Calculated properties

formula, symmetry, case, method, remark, result
ZnBeSi2N4, I-4, -, DD-r2SCANH with spin-orbit coupling, -, calculated bandgap energy 5.64 eV
defect chalcopyrite CdAl2Se4, I-4, -, Boltzmann equation in r2SCAN+rVV10, -, "fraction of the phonon thermal conductivity carried by interband tunneling at 300 K (r2SCAN BTE) 1.12 %; κ_L,max/κ_L,min at 300 K (r2SCAN, BTE) 1.03; smallest principal value of the lattice thermal conductivity tensor at 300 K from the Boltzmann transport equation with r²SCAN 4.71 W/(m·K); mean phonon Γ/ω at 300 K (r2SCAN BTE) 1.02 %; lattice thermal conductivity (κ_xx + κ_yy + κ_zz)/3 at 300 K (r2SCAN, BTE) 4.76 W/(m·K)"
AgNbS2, P63/mmc, -, r2SCAN+rVV10, -, average volume per atom 18.9 Å^3/atom
(0001)-oriented HgWN2 surface, P63/mmc, -, r²SCAN, -, vacuum work function 4.88 eV
MgHgTe2, I-42d, "temperature: 900, bands: hse06, carriers: electrons, doping: 19", perturbation theory (r2SCAN), -, optical dielectric constant (AMSET input) 7.7
Nb2Pd, Fmmm, -, r²SCAN, -, B_0 193 GPa
Hf2ZrO, P63/mmc, -, r²SCAN, -, shear modulus G 71 GPa; modulus of elasticity in tension 183 GPa
TiWN2, P4/mmm, -, "r2SCAN, for the best-conducting or the mean polarisation", above a zero of ε1 at 3.87 eV that is too damped to count, first plasmon energy E_p (best-conducting or mean polarisation) 16.81 eV
D03 Fe3Ga, -, -, OFR2, -, total magnetic moment per atom 1.60 Bohr magnetons per atom
Bi2MoO6, Cmce, -, r²SCAN, -, total magnetic moment per atom 0.00 Bohr magnetons per atom
(0001)-oriented LiBiSnTe3 surface, P3m1, -, r2SCAN+rVV10, -, surface formation energy 0.35 J m-2
Ga3PSe3, Pmn21, -, HSE06, -, effective mass m* of electrons along the axis of smallest mass from the HSE06 hybrid functional 0.15 mₑ; HSE06 electron effective mass along the heaviest direction 0.23 mₑ; smallest HSE06 direct gap between the first and second conduction bands near the band edge 0.29 eV; assured HSE06 conduction-band complexity factor 0.9; assured electron DOS mass m_de calculated with the HSE06 hybrid functional 0.16 mₑ; smallest HSE06 direct gap between the first and second conduction bands near the band edge (up to 5 eV) 0.29 eV